L12 Pt₃Cu (Pm3̄m) / DFT-r2SCAN / B_0: 246 GPa
AgPt2IrSe6 (P-31m) / r2SCAN+rVV10 / B_0: 59 GPa
CoSe2 (P-3m1) / r2SCAN+rVV10 / B_0: 66 GPa
intermetallic La₄IrCd₆Sn₆ (Im3̄m) / DFT-r2SCAN / B_0: 68 GPa
Li₂ZnSiSe₂S₂ (Pmn2₁) / DFT-r2SCAN / B_0: 42 GPa
UHf₃C₄ (uranium hafnium carbide) (P4/nmm) / DFT-PBEsol / B_0: 223 GPa
Mg₉In₁₄GeS₃₂ (R3m) / DFT-r2SCAN / B_0: 71 GPa
SiB2O5 (Pna21) / DFT-r2SCAN / B_0: 18 GPa
K₄Be₃O₅ (potassium beryllium oxide) (C2/c) / DFT-r2SCAN / B_0: 52 GPa
K₂Ag(HF₂)I₂ (C222₁) / r2SCAN+rVV10 / B_0: 25 GPa
Zr₃Pt₂CuInSn₂ (Imm2) / DFT-r2SCAN / B_0: 130 GPa
Hf₉Mo₄Ge (hafnium molybdenum germanide) (P6₃/mmc) / DFT-r2SCAN / B_0: 144 GPa
YZr₂O₅Cl (P2₁/c) / r2SCAN+rVV10 / B_0: 87 GPa
CrZr₁₅O₇N₁₇ (P1) / DFT-r2SCAN / B_0: 200 GPa
Ta₂BC (Cmcm) / DFT-PBEsol / B_0: 304 GPa
Ba4Te3Br (I4/mmm) / r2SCAN+rVV10 / B_0: 33 GPa
Mo₂O₅ (molybdenum oxide) (C2/m) / r2SCAN+U / B_0: 101 GPa
LaRu₃B₂ (lanthanum ruthenium boride) (P6/mmm) / DFT-r2SCAN / B_0: 222 GPa
Zr₇Sn₁₆TcO₄₇F (Cm) / DFT-r2SCAN / B_0: 196 GPa
KNaAl₂Si₂Te₂Se₆ (P1) / r2SCAN+rVV10 / B_0: 19 GPa
ReSiB (I4mm) / DFT-r2SCAN / B_0: 285 GPa
intermetallic VFePt₂ (Pmmn) / DFT-r2SCAN / B_0: 208 GPa
Zn2GaO3F (P41) / DFT-r2SCAN / B_0: 158 GPa
Y₂AlIrMo₂O₁₂ (P2₁) / DFT-r2SCAN / B_0: 181 GPa
CoNi2Cu4 (R-3m) / DFT-r2SCAN / B_0: 187 GPa
intermetallic Eu₂Mn₅Al₁₂ (R3̄m) / DFT-r2SCAN / B_0: 81 GPa
MgW2CN2 (P63/mmc) / DFT-r2SCAN / B_0: 314 GPa
intermetallic Zr₅ZnSn₃ (P6₃/mcm) / DFT-r2SCAN / B_0: 115 GPa
NaTi₁₇Ta₃C₁₄O₁₀ (P3̄m1) / DFT-r2SCAN / B_0: 107 GPa
SnGeO₄ (Pbcn) / DFT-r2SCAN / B_0: 225 GPa
AuTaWO₆ (gold tantalum tungsten oxide) (C222₁) / DFT-r2SCAN / B_0: 136 GPa
BaSrAlNbO6 (F-43m) / DFT-r2SCAN / B_0: 180 GPa